r2SCAN+rVV10 gives the V_In^0 defect in BiInTe2 [R-3m, no. 166] a change in total supercell magnetisation on introducing a vacancy of 0.00 μB. r2SCAN+rVV10 predicts that the V_Se^0 defect in BaSm2Se4 [Pnma, no. 62] (remark: 4f moments left out) has a change in total supercell magnetisation on introducing a vacancy of 0.95 μB.